Crystal	Symmetry	System	Theory	Remark	Result
HfTaSe3Te	Pm	neutral Se vacancy (site 4 of 6), 24-atom cell, from the pure elements	r2SCAN+D3(BJ)	-	ΔE_f 3.94 eV
GeSi5	Imm2	neutral interstitial Si (Si_i), 30-atom cell, Si-rich	DFT-PBEsol	-	ΔE_f 3.30 eV
SiH	P-3m1	two-dimensional structure, 4 layers	DFT (LDA)	-	ionization energy 5.25 eV
Al6C3SeS2	P31m	(10-10) surface, 15.5 Å film	DFT-PBEsol	-	calculated smallest direct gap 1.469 eV
Al2GaAs3(010) slab	Imm2	12.1 Å film	DFT-PBE	-	ionization energy 5.15 eV
Zn2Cd4SeSTe4	C2	-	DFT-r2SCAN	-	average electron effective mass 0.10 m0
In2PAs(11-20) slab	R3m	6.4 Å film	PBEsol+D3(BJ)	doubtful: it includes the strain energy of another functional's geometry	surface energy per unit area 0.86 J/m2
In3La	Pm-3m	Ca incorporated on the La sublattice (Ca_La), 1 in 8	DFT-PBE	-	ΔE_sub 0.81 eV